Simulation summary

amorphous In-Ga-Zn oxide (In:Ga:Zn = 1:2:1), Zn atom (bonded to 4 O at 1.89 to 2.10 Å), defect-free, quenched sample 2 by HSE06 on r²SCAN geometries (remark: such values missed their lab check; a learned potential made the glass) -> ⁶⁷Zn quadrupole coupling constant (C_Q) 22.9 MHz
a-InGaZnO (In:Ga:Zn = 1:1:2), Zn atom (bonded to 4 O; 3.17 Å from the defect) at an O vacancy (charge 0; the missing O was bonded to 1 Ga and 2 Zn; nearest metals Ga at 1.5 Å, Zn at 1.6 Å, Zn at 1.7 Å, Zn at 3.2 Å and Ga at 3.3 Å) by HSE06 on r²SCAN geometries (remark: such values missed their lab check; a learned potential made the glass) -> ⁶⁷Zn quadrupole coupling constant (C_Q) -25.7 MHz
a-InGaZnO (In:Ga:Zn = 2:1:1), Zn atom (bonded to 4 O at 1.89 to 2.16 Å), defect-free, quenched sample 2 by r²SCAN (remark: such values missed their lab check; a learned potential made the glass) -> ⁶⁷Zn quadrupole coupling constant (C_Q) 31.4 MHz, EFG asymmetry parameter η 0.26
a-InGaZnO (In:Ga:Zn = 2:1:2), Zn atom (bonded to 5 O; to 4 O without the defect; 3.49 Å from the defect) at an O vacancy (charge 0; the missing O was bonded to 1 In and 2 Ga; nearest metals Ga at 1.6 Å, Ga at 1.6 Å, In at 2.7 Å, Ga at 3.2 Å and Zn at 3.3 Å) by HSE06 on r²SCAN geometries (remark: such values missed their lab check; a learned potential made the glass) -> ⁶⁷Zn quadrupole coupling constant (C_Q) -8.7 MHz